non-crystalline SiO2 with 4.1 surface OH groups per square nanometer, reaction CH3O3S* + H2 → MeSO3H + H* at a full inhibitor layer of methanesulfonic acid (bound by MeSO3H + OH* → CH3SO3* + H2O; 3.4 per nm²), surface cell area 1.45 nm², p = 10 Pa
functional: transition-state theory on ωB97M-V//r2SCAN+rVV10
remark: r2SCAN+rVV10 missed its lab check on layers' densities and losses; one patch of a glass that a learned potential made; the slab has a lower form
Arrhenius activation energy of the surface reaction starting from the adsorbed state at 250 °C: 1.91 eV
log10 of the surface reaction rate constant relative to the adsorbed state, k in s⁻¹, T = 250 °C: -8.5
log10(k_rev/s⁻¹) at 250 °C: 0.7
Arrhenius activation energy for desorption of the gaseous product at 250 °C: 0.66 eV
log10 k in s⁻¹ for the product desorption step at 250 °C: 10.4
log10 of the reaction probability per surface collision at 250 °C: -21.0